CuZnRhF6 [P42nm] by r2SCAN meta-GGA -> ⟨V_Bader⟩(Cu) 10.6 Å3, ⟨V_Bader⟩(Zn) 8.9 Å3, ⟨V_Bader⟩(Rh) 12.8 Å3, ⟨V_Bader⟩(F) 12.6 Å3
RhBr2Cl [No. 70] by r2SCAN+rVV10 -> ⟨V_Bader⟩(Rh) 14.0 Å3, ⟨V_Bader⟩(Br) 29.1 Å3, ⟨V_Bader⟩(Cl) 26.0 Å3
Cu-Zn-Ga compound CuZn2Ga8 [No. 123] by r2SCAN meta-GGA -> ⟨V_Bader⟩(Cu) 14.5 Å3, ⟨V_Bader⟩(Zn) 15.2 Å3, ⟨V_Bader⟩(Ga) 17.3 Å3
Zr-Ru compound Zr7Ru3 [No. 186] by r2SCAN meta-GGA -> ⟨V_Bader⟩(Zr) 17.9 Å3, ⟨V_Bader⟩(Ru) 26.9 Å3
SrLaAuTe2S [No. 63] by r2SCAN+rVV10 -> ⟨V_Bader⟩(Sr) 20.0 Å3, ⟨V_Bader⟩(La) 21.6 Å3, ⟨V_Bader⟩(Au) 25.1 Å3, ⟨V_Bader⟩(Te) 39.9 Å3, ⟨V_Bader⟩(S) 26.5 Å3
NaNbO3 (sodium niobium oxide) [No. 31] by r2SCAN meta-GGA -> ⟨V_Bader⟩(Na) 8.1 Å3, ⟨V_Bader⟩(Nb) 9.0 Å3, ⟨V_Bader⟩(O) 14.1 Å3
Ta-Nb-W compound Ta4Nb3W [No. 53] by r2SCAN meta-GGA -> ⟨V_Bader⟩(Ta) 17.8 Å3, ⟨V_Bader⟩(Nb) 16.5 Å3, ⟨V_Bader⟩(W) 20.8 Å3
ordered AuInSe1.5S0.5 [No. 5] by r2SCAN+rVV10 -> ⟨V_Bader⟩(Au) 25.9 Å3, ⟨V_Bader⟩(In) 19.5 Å3, ⟨V_Bader⟩(Se) 30.5 Å3, ⟨V_Bader⟩(S) 24.8 Å3
Ca2PbUS6 [R3] by r2SCAN+rVV10 -> ⟨V_Bader⟩(Ca) 13.8 Å3, ⟨V_Bader⟩(Pb) 24.4 Å3, ⟨V_Bader⟩(U) 17.5 Å3, ⟨V_Bader⟩(S) 31.9 Å3
Ru2SbTe3 [No. 6] by r2SCAN meta-GGA -> ⟨V_Bader⟩(Ru) 18.1 Å3, ⟨V_Bader⟩(Sb) 23.9 Å3, ⟨V_Bader⟩(Te) 25.8 Å3
Sr2Mg5As3N2 [I4/mmm] by r2SCAN meta-GGA -> ⟨V_Bader⟩(Sr) 19.2 Å3, ⟨V_Bader⟩(Mg) 5.8 Å3, ⟨V_Bader⟩(As) 39.4 Å3, ⟨V_Bader⟩(N) 19.8 Å3
InV(PO4)2 [No. 12] by r2SCAN+U -> ⟨V_Bader⟩(In) 11.5 Å3, ⟨V_Bader⟩(V) 8.1 Å3, ⟨V_Bader⟩(P) 2.8 Å3, ⟨V_Bader⟩(O) 14.0 Å3